Computed values

Calculations on ordered Hg₀.₁₂₅Mg₀.₈₇₅S₀.₇₅Se₀.₂₅ (P3m1, #156) with r²SCAN+rVV10 yield an orientationally averaged effective hole mass (harmonic average) of 0.526 m_0.